Calculated properties

## Zn₂MgO₃ (I4/mmm), at a pressure of 1.5 GPa
rigid-ion Morse (force field) results
mean atomic volume: 9.1 Å^3/atom

## GaSc₃O (Pmmm)
GGA-PBEsol results
mean atomic volume: 16.3 Å^3/atom